First-principles data

According to rev-vdW-DF2, the reaction Al(Me-amd)(C2H5)* → Al(C2H5)* + Me-amd* on Al/Ni-terminated NiAl(110) (Me-amd: N,N'-dimethylacetamidinate) (remark: DFT didn't follow the whole path) has a r(Al···N) of the scissile bond in the transition structure of 3.62 angstrom, a magnitude of the imaginary vibrational wavenumber at the saddle point, slab kept rigid of 10 cm^-1, a net adsorbate charge at the transition state from Bader analysis of -0.01 e and a change in forward activation energy on including zero-point energy of 0.00 eV.
According to rev-vdW-DF2, the reaction AlH3(N(CH3)3)* → AlH3* + N(CH3)3* on Al/Ir-terminated IrAl(110) (remark: it probably has a faster way to split) has a r(Al···N) of the scissile bond in the transition structure of 3.74 angstrom, a magnitude of the imaginary vibrational wavenumber at the saddle point, slab kept rigid of 49 cm^-1, a net adsorbate charge at the transition state from Bader analysis of 0.89 e and a change in forward activation energy on including zero-point energy of -0.08 eV.
At the rev-vdW-DF2 level, the reaction Al(N(CH3)2)* + H* → Al* + HN(CH3)2* on Al-terminated RuAl(100) shows a r(Al···N) of the scissile bond in the transition structure of 3.14 angstrom, a forming N-H bond distance at the TS of 1.45 angstrom, a magnitude of the imaginary vibrational wavenumber at the saddle point, slab kept rigid of 1305 cm^-1, a net adsorbate charge at the transition state from Bader analysis of -0.73 e and a change in forward activation energy on including zero-point energy of -0.08 eV.
According to rev-vdW-DF2, the reaction AlH(N(CH3)2)* → AlH* + N(CH3)2* on Al/Co-terminated CoAl(110) has a r(Al···N) of the scissile bond in the transition structure of 2.17 angstrom, a magnitude of the imaginary vibrational wavenumber at the saddle point, slab kept rigid of 39 cm^-1, a net adsorbate charge at the transition state from Bader analysis of 0.38 e and a change in forward activation energy on including zero-point energy of -0.02 eV.
According to rev-vdW-DF2, the cleavage of the Al–N(CH3)2 bond in Al(N(CH3)2)(acac)* to form Al(acac)* and N(CH3)2* on Al/Rh-terminated RhAl(110) (acac: acetylacetonate) has a r(Al···N) of the scissile bond in the transition structure of 3.09 angstrom, a magnitude of the imaginary vibrational wavenumber at the saddle point, slab kept rigid of 76 cm^-1, a net adsorbate charge at the transition state from Bader analysis of 0.39 e and a change in forward activation energy on including zero-point energy of -0.05 eV.
At the rev-vdW-DF2 level, the reaction Al(N(CH3)2)2F* → Al(N(CH3)2)F* + N(CH3)2* on Al-terminated Al3Ti(110) shows a r(Al···N) of the scissile bond in the transition structure of 2.76 angstrom, a magnitude of the imaginary vibrational wavenumber at the saddle point, slab kept rigid of 173 cm^-1, a net adsorbate charge at the transition state from Bader analysis of -1.34 e and a change in forward activation energy on including zero-point energy of -0.03 eV.